{"formula": "Na2ZrAs2", "sg": "P-3m1", "xc": "PBEsol+SOC", "volume per atom [Å3/atom]": 23}
{"formula": "RuO2", "sg": "P42/mnm", "measured": "band gap 0 eV (rutile, metallic, no gap)", "xc": "r2SCAN+D3(BJ)", "calculated energy band gap [eV]": 0.0}
{"formula": "WMnFeAl", "sg": "F-43m", "xc": "DFT (r2SCAN)", "length of lattice vector a [angstrom]": 5.817, "ρ_calc [g/cm^3]": 10.85, "average nearest-neighbor distance [angstrom]": 2.519, "minimum first-shell coordination distance d_min of W [angstrom]": 2.519, "longest W bond length in the first coordination shell [angstrom]": 2.519}
{"formula": "orthorhombic TiMoCo2", "sg": "Cmmm, no. 65", "xc": "MACE-MPA-0 (machine-learned potential)", "compression modulus [GPa]": 202}
{"formula": "rhombohedral ordered In0.75Al0.25Sb0.25As0.75", "sg": "R3m, no. 160", "xc": "hybrid DFT (HSE06)", "formation energy from the elements [eV per atom]": -0.4}
{"formula": "trigonal RhPtNiAl3", "sg": "P3m1, no. 156", "case": "under biaxial strain of -4.5% in the (0001) plane, other dimensions fixed", "xc": "DFT (r2SCAN)", "electronic DOS in a window of about ±0.2 eV centered on the Fermi energy [states/eV per atom]": 0.458, "Drude plasma energy ħω_p averaged over directions [eV]": 6.494, "in-plane Drude plasma frequency [eV]": 6.444, "ħω_p,c [eV]": 6.592, "orientation-averaged ρλ product [10⁻¹⁶ Ω m²]": 8.608, "in-plane ρλ product [10⁻¹⁶ Ω m²]": 8.843}
{"formula": "cubic ordered Si0.25Ge0.75C", "sg": "P-43m, no. 215", "xc": "hybrid DFT (HSE06)", "calculated energy band gap [eV]": 2.5}
{"formula": "cubic Mn2CoAl", "sg": "F-43m, no. 216", "case": "under +4.5% shear between [110] and [001]", "xc": "DFT (PBEsol)", "remark": "doubtful", "lowest Γ-point phonon frequency excluding acoustic modes (imaginary reported as negative) [cm⁻¹]": 242.6}
{"formula": "tetragonal Mg3RhCu2", "sg": "P4/mmm, no. 123", "xc": "PET-OMAD-S (machine-learned potential)", "volume per atom [Å3/atom]": 15}
{"formula": "BaMgSe2", "sg": "P63/mmc", "xc": "hybrid DFT (HSE06)", "ρ_calc [g/cm^3]": 4.846, "average nearest-neighbor distance [angstrom]": 2.930, "length of lattice vector a [angstrom]": 4.217, "cell parameter along the c axis [angstrom]": 14.22, "avg. NN distance at the Mg site (6 neighbors) [angstrom]": 2.834}
{"formula": "orthorhombic Ba2Pt2RhAuB4", "sg": "C222, no. 21", "xc": "hybrid DFT (HSE06)", "calculated energy band gap [eV]": 0.0}
{"formula": "monoclinic ordered Ga0.2In0.8As", "sg": "Cm, no. 8", "xc": "r2SCAN+D4+SOC", "remark": "doubtful: it includes the strain energy of another functional's geometry", "formation energy from the elements [eV per atom]": -0.4}
{"formula": "tetragonal AgAlSnTe4", "sg": "I-4, no. 82", "xc": "DFT (PBEsol)", "volume per atom [Å3/atom]": 32}
{"formula": "Ta2WO8", "sg": "Cm", "case": "+2.25% biaxial strain in the (001) plane", "xc": "hybrid DFT (HSE06)", "lowest Γ-point phonon frequency excluding acoustic modes (imaginary reported as negative) [cm⁻¹]": -340.9}
{"formula": "SrCa2Se3", "sg": "P-3m1", "xc": "HSE12", "calculated energy band gap [eV]": 3.3}
{"formula": "Ag2CaSnS4", "sg": "I-42m", "xc": "DFT (PBEsol)", "volume per atom [Å3/atom]": 25}
{"formula": "rhombohedral Ca2Ir3As", "sg": "R-3m, no. 166", "xc": "SevenNet-l3i5 (machine-learned potential)", "formation energy from the elements [eV per atom]": -0.4}
{"formula": "Zr2MoPt", "sg": "Fm-3m", "xc": "DFT (PBEsol)", "θD^el [K]": 334.4}
{"formula": "orthorhombic KAg2Cl3", "sg": "Immm, no. 71", "xc": "DFT (PBEsol)", "vt (polycrystal) [km s⁻¹]": 1.310, "θD^el [K]": 151.3}
{"formula": "tetragonal Hf4Fe", "sg": "I4/m, no. 87", "case": "P = 6 GPa", "xc": "DFT (PBEsol)", "volume per atom [Å3/atom]": 18}
{"formula": "BaRh2GaAs", "sg": "I4mm", "xc": "DFT (r2SCAN)", "length of lattice vector a [angstrom]": 4.201, "cell parameter along the c axis [angstrom]": 12.10, "ρ_calc [g/cm^3]": 7.586, "average nearest-neighbor distance [angstrom]": 2.629, "minimum first-shell coordination distance d_min of Rh [angstrom]": 2.422, "longest Rh bond length in the first coordination shell [angstrom]": 2.455}
{"formula": "Be3CdZn2Se6", "sg": "P3m1", "xc": "DFT (PBEsol)", "formation energy from the elements [eV per atom]": -0.6}
{"formula": "orthorhombic Hf2WN3", "sg": "Immm, no. 71", "xc": "DFT (r2SCAN)", "volume per atom [Å3/atom]": 11}
{"formula": "rhombohedral LaCuPdIn", "sg": "R3m, no. 160", "xc": "hybrid DFT (HSE06)", "calculated energy band gap [eV]": 0.0}
{"formula": "orthorhombic Nb5Mo3", "sg": "Cmmm, no. 65", "xc": "DFT (PBEsol)", "θD^el [K]": 355.1}
{"formula": "orthorhombic CdPb4S5", "sg": "Immm, no. 71", "xc": "hybrid DFT (HSE06)", "calculated Eg (direct) [eV]": 1.261}
{"formula": "rhombohedral Lu2PbI2", "sg": "R-3m, no. 166", "case": "(0001) biaxial strain, ε = -0.75%", "xc": "HSE06+D3(BJ)", "calculated energy band gap [eV]": 0.2}
{"formula": "AgCuO2", "sg": "Pmmm", "xc": "DFT (r2SCAN)", "remark": "without LO-TO splitting", "highest Γ-point phonon frequency [cm⁻¹]": 569}
{"formula": "rhombohedral AgSn2Sb", "sg": "R-3m, no. 166", "xc": "DFT (r2SCAN)", "volume per atom [Å3/atom]": 26}
{"formula": "tetragonal Zr2InZn", "sg": "P4/mmm, no. 123", "xc": "DFT-LDA", "volume per atom [Å3/atom]": 19}
{"formula": "cubic CaCo3B", "sg": "Pm-3m, no. 221", "xc": "DFT (PBEsol)", "remark": "without LO-TO splitting", "highest Γ-point phonon frequency [cm⁻¹]": 618}
{"formula": "cubic Hf3ZrN", "sg": "Pm-3m, no. 221", "xc": "vdW-DF3-opt1", "electronic DOS in a window of about ±0.2 eV centered on the Fermi energy [states/eV per atom]": 0.797, "modulus of rigidity (Hill average) [GPa]": 82.26, "VRH-averaged elastic modulus E [GPa]": 209.7, "elastic stiffness coefficient c11 [GPa]": 241.1, "elastic stiffness coefficient c12 [GPa]": 112.1, "elastic stiffness coefficient c44 [GPa]": 96.79}